Calculated properties

crystal & case & method & remark & effective correlation energy U (charge 0) [eV] & effective correlation energy U (charge -1) [eV] \\
\hline
W_Hf near the a-HfO$_2$/monolayer WSe$_2$ interface & 2.7 Å into the amorphous HfO2 from interface 1, at a site bonded to 7 O & HISS & one site in one model; includes a wider rearrangement of the stack; not converged with the cell's size; the same calculation in HSE06 missed its lab check & 1.01 & 0.25 \\